Computed values

YNi4Ga2Al (11-20) (space group R-3m, no. 166), 6.0 Å thick by HISS => workfunction 4.48 eV
In2SSeTe (space group Cm, no. 8), atomically thin sheet, N = 2 layers by r²SCAN+D3(BJ) (remark: doubtful) => workfunction 5.17 eV
Sc2CoGa, (110) surface slab, ≈9 Å thick, Ga → Cu substitution at the outermost Ga sites by DFT-HSE06 => workfunction 3.52 eV
Ir2Pd3 (10-11) (space group R-3m, no. 166), 7.1 Å thick by DFT-PBEsol => workfunction 5.20 eV
InGa5Te3Se3, neutral tellurium on the gallium site (TeGa) (site 5 of 5) in a sheet, calculated in a cell of 36 atoms by DFT-HSE06 (remark: doubtful) => workfunction 4.99 eV
NiAu2 (space group C2/m), (001) surface, 13.4 Å film by DFT (LDA) => workfunction 5.01 eV
MgScPd4Sn2 (space group R-3m), (11-20) surface, 11.4 Å film by r²SCAN+SOC => workfunction 4.15 eV
L10 NbIr (101), 4.6 Å thick by rVV10 (remark: doubtful: the cells may differ in a second way, such as a distortion that only some of them made, so their differences needn't come from the stated change) => workfunction 4.59 eV
TaOsSb, (110) surface slab, ~13 Å thick, indexed on the ordered crystal's axes, outermost Sb replaced by As by DFT-PBEsol => workfunction 4.27 eV
Ir2Cu3Al3 (11-20) (space group P3m1, no. 156), 4.2 Å thick by DFT-PBEsol => workfunction 4.62 eV
ScGa (100) (space group Cmcm, no. 63), 7.9 Å thick by r²SCAN+SOC => workfunction 3.56 eV
TiVO4 (100) (space group Pmma, no. 51), 7.6 Å thick by DFT-r2SCAN => workfunction 5.12 eV
PdNiCu4, (110) surface slab, ≈9 Å thick, Cu → Au substitution at the outermost Cu sites by DFT-PBEsol => workfunction 5.31 eV
NbMo6 (space group R-3), (10-10) surface, 6.8 Å film by DFT-PBEsol => workfunction 4.45 eV
Pd5SnSe2, Mn substituting for Pd (10-fold site) in a sheet, 1 in 20 by BEEF-vdW (remark: doubtful) => workfunction 5.04 eV
ZrRhAs (010) (space group Pnma, no. 62), 3.9 Å thick by DFT-HSE06 => workfunction 4.09 eV